Calculated properties

At the DFT-LDA level, silver substituting for mercury in Hg2ZnTe3 (space group No. 5) (1 in 8) shows a calculated widest gap near the Fermi level of 0.297 eV and a calculated gap between filled and empty levels of 0.000 eV. At the SCAN level, a (110) slab of zinc-blende BP (space group No. 216) (9.5 Å film) (remark: doubtful: it includes the strain energy of another functional's geometry) shows a surface energy of 2.20 J/m². According to DFT (PBEsol), a (111) slab of CaF2 (space group No. 225) (12.5 Å film) has an electron affinity of 1.29 eV. According to DFT-LDA, ScInAl2O6 (space group No. 146) has a volume of 9.7 Å³ per atom.